DFT results

formula & space group & case & functional & remark & result \\
\hline
zinc-blende GaAs & - & ($\mathrm{H_{i}}$ + $\mathrm{As_{Ga}}$) complex, q = +1 & r2SCAN meta-GGA & - & ⟨q$_{Bader}$⟩ over 3 Ga atoms at 4.8 Å from the defect centre 0.67 e \\
wurtzite GaN & P6$_{3}$mc & ($\mathrm{N_{i}}$ + $\mathrm{Si_{Ga}}$) complex, charge 0, atom: Ga with 4 N at 1.84 to 1.95 Å, 2.7 Å from the defect & r2SCAN meta-GGA & - & QTAIM atomic charge of Ga in the ground state 1.62 e; defect-induced change in the Bader charge on gallium 0.01 e \\
α-quartz SiO$_{2}$ & P3$_{2}$21 & ($\mathrm{Ga_{Si}}$ + $\mathrm{As_{Si}}$) complex, charge 0, atom: Ga with 4 O at 1.79 to 1.89 Å, part of the defect & r2SCAN meta-GGA & - & QTAIM atomic charge of Ga in the ground state 2.00 e \\
wurtzite ZnO & - & ($\mathrm{Li_{Zn}}$ + $\mathrm{Ga_{Zn}}$) complex, charge 0, atom: Ga with 4 O at 1.84 to 1.89 Å, part of the defect & r2SCAN meta-GGA & - & QTAIM atomic charge of Ga in the ground state 1.86 e \\
adsorbate-free β-Ga$_{2}$O$_{3}$(010) & - & surface Ga atom (bonded to 3 O, and to O of the adsorbate; 0.1 Å below the adsorbate-free surface's top heavy atom; Ga-O 1.76 to 1.87 Å, Ga-adsorbate O 1.92 Å) beside reacted acetic acid (split into C2H3O2 (on Ga) and H (on O)), adsorbate coverage of 0.73 per nm² & r2SCAN on r2SCAN+rVV10 geometries & the surface is metastable, as it has a lower form; other products may be lower & Q$_{Bader}$ of Ga (ground state) 1.90 e; atoms-in-molecules (AIM) charge on Ga with the core vacancy present and its charge counted 2.31 e \\
amorphous InGaZnO$_{4}$ with 6.9 OH groups/nm² & - & surface Ga atom (bonded to 4 O, and to Cl of the adsorbate; 2.0 Å below the adsorbate-free surface's top heavy atom) beside intact adsorbed AlCl3, adsorbate coverage of 0.86 per nm² & r2SCAN on r2SCAN+rVV10 geometries & one small patch, and a learned potential made the glass; the surface is metastable, as it has a lower form; a bond of the surface opens & Q$_{Bader}$ of Ga (ground state) 1.89 e; atoms-in-molecules (AIM) charge on Ga with the core vacancy present and its charge counted 2.24 e \\
SiC & F-43m & Ga on Si's site at the extrinsic stacking fault on (111), charge -1 & r2SCAN meta-GGA & - & Bader charge of Ga at the site nearest the fault plane 1.33 e; nearest-neighbor distance of Ga on the site nearest the fault plane 1.998 Å; Bader charge on Ga in the bulk-like region far from the fault 1.31 e; d$_{NN}$(Ga) far from the fault 1.995 Å \\
HfZrO$_{4}$ & Pc & ($\mathrm{Si_{Hf}}$ + $\mathrm{Ga_{Hf}}$) complex, polar orthorhombic phase, Hf and Zr in alternate (001) planes, charge -1, atom: Ga with 6 O at 1.93 to 2.07 Å, part of the defect & r2SCAN meta-GGA & - & QTAIM atomic charge of Ga in the ground state 2.00 e \\
Cu & Fm-3m & Ga on Cu's site at the coherent twin boundary on (111) & r2SCAN meta-GGA & - & Bader charge of Ga at the site nearest the fault plane 0.27 e; nearest-neighbor distance of Ga on the site nearest the fault plane 2.545 Å; Bader charge on Ga in the bulk-like region far from the fault 0.27 e; d$_{NN}$(Ga) far from the fault 2.545 Å; relaxation volume far from the fault 2.9 Å3 \\
an extra Ga atom in amorphous Si3N4 & - & charge +2, mean over cells' lowest sites & r2SCAN meta-GGA & a learned potential made the glass; the guest binds to a flaw of the glass in some cells; charge or spin leaves the guest in some cells & Q$_{B}$(Ga) 1.33 e; total spin magnetic moment 1 μ_B \\
rutile SnO$_{2}$ & P4$_{2}$/mnm & ($\mathrm{Nb_{Sn}}$ + $\mathrm{Ga_{Sn}}$) complex, charge 0, atom: Ga with 6 O at 1.96 to 2.18 Å, part of the defect & r2SCAN meta-GGA & - & QTAIM atomic charge of Ga in the ground state 2.01 e \\
Ga adatom on free-standing graphene with a divacancy having 4 edge C atoms substituted by N & - & at its final position after adsorption & r2SCAN+rVV10 & - & Q$_{B}$(Ga) 1.72 e; Hirshfeld magnetic moment of Ga 0.00 μ_B; total spin magnetic moment 0 μ_B; shortest Ga-N distance 1.91 Å \\